Cs5Am2S4ICl8 in Immm
functional: r2SCAN+rVV10
volume: 33.5 Å³ per atom

Ba2Bi3Mg2 in C2/m
functional: r2SCAN+rVV10
volume: 35.8 Å³ per atom

MoO6PaRb2 in I4/mmm
functional: DFT-r2SCAN
volume: 14.8 Å³ per atom

Ca3LaNi8 in R3m
functional: DFT-r2SCAN
volume: 15.3 Å³ per atom

MgSc2Se3 in Immm
functional: DFT-r2SCAN
volume: 20.4 Å³ per atom

CuLa2S6Sb in P21/c
functional: DFT-r2SCAN
volume: 22.1 Å³ per atom

GeHfTa in P4/nmm
functional: DFT-r2SCAN
volume: 18.2 Å³ per atom

Ag2Al3 in R-3m
functional: DFT-r2SCAN
volume: 16.4 Å³ per atom